{"formula": "Fe5Ti4Sb4", "sg": "P-43m", "case": "(3 1 0)-oriented surface", "xc": "r2SCAN meta-GGA", "surface energy γ [J/m²]": 1.6}
{"formula": "SnCo8", "sg": "I4/mmm", "case": "(1 1 0)-oriented surface", "xc": "r2SCAN meta-GGA", "surface energy γ [J/m²]": 1.7}